{"compound": "BaRhSn", "space_group": "P213", "method": "r²SCAN", "5p orbital population per Sn atom (occupied states)": 3.0, "centre of gravity of the occupied Sn 5p states with respect to the Fermi energy [eV]": -2.27}
{"compound": "C15H10N4O2", "space_group": "P-1", "method": "r2SCAN+rVV10", "2p orbital population per C atom (occupied states)": 2.6, "occupied C 2p band centre relative to the VBM [eV]": -5.09, "1s orbital population per H atom (occupied states)": 0.7, "occupied H 1s band centre relative to the VBM [eV]": -6.07, "2p orbital population per O atom (occupied states)": 4.5, "occupied O 2p band centre relative to the VBM [eV]": -4.41}